We ran optB86b-vdW on cubic yttrium dodecaboride (YB12) (space group No. 225) and found that its density of states within about 0.4 eV of the Fermi level is 0.077 states/eV per atom.
We ran hybrid DFT (HSE06) on orthorhombic potassium cadmium germanide K2CdGe (space group No. 63) and found that its theoretical band gap is 0.4 eV.
We ran rev-vdW-DF2 on ZrS2I2 (space group P-1) (+1.5% biaxial strain in the (001) plane, other dimensions held) and found that its energy relative to the unstrained cell is 2.544 meV/atom and its mean in-plane stress, positive in tension is 0.934 GPa.
When Hf2CAs (space group P63/mmc) (+1% biaxial strain in the (0001) plane) is calculated with DFT (r2SCAN), the theoretical band gap is 0.0 eV.